DFT results

compound; symmetry; case; functional; ¹⁷O nuclear quadrupole coupling e²Qq/h [MHz]; spin density integrated over the atom's Voronoi cell [electrons]
monoclinic HfO₂; -; Si-C pair (Si_Hf–C_O), charge +3, spin 1/2, on the O site with 3 Hf at a mean 2.08 Å, about C1 symmetry, nucleus: O with 1 C at 1.33 Å and 2 Hf at 2.11 to 2.32 Å, 1.33 Å from the atom with the most spin; r²SCAN on HSE06 geometries; -7.35; 0.121
quartz (SiO₂); P3₂21; substitutional Cr impurity at the Si site (Cr_Si), charge 0, spin 1, about C2 symmetry, nucleus: O with 1 Si at 1.62 Å and 1 Cr at 1.74 Å, 1.74 Å from the atom with the most spin, mean of 2 alike, the higher in isotropic coupling's size of 2 such; r²SCAN on HSE06 geometries; -4.09; 0.045